Compound & Space group & Case & Theory & Remark & Result & measured \\
\hline
ordered PbS$_{0.5}$Se$_{0.5}$ & R$\bar{3}$m & (11$\bar{2}$0) facet, 8.6 Å film & DFT-PBE & - & average nearest-neighbor distance 2.793 Å; slab thickness between the outermost nuclei 6.497 Å; smallest interatomic separation 2.753 Å & - \\
ordered Cd$_{0.75}$Zn$_{0.25}$Se & P$\bar{4}$3m & - & RPBE & - & calculated bandgap 0.77 eV & - \\
2H-AlP & - & (10$\bar{1}$0) facet, 13.4 Å film & HSE06@PBE & - & calculated bandgap 2.51 eV & bulk AlP (F-43m): band gap = 2.45 eV (300 K) \\
ordered GaTe$_{0.5}$Se$_{0.5}$ & R$\bar{3}$m & (11$\bar{2}$0) facet, 7.9 Å film & DFT-PBEsol & doubtful & mean density of states in a window of roughly ±0.2 eV centred on E$_F$ 0.457 states/eV per atom & - \\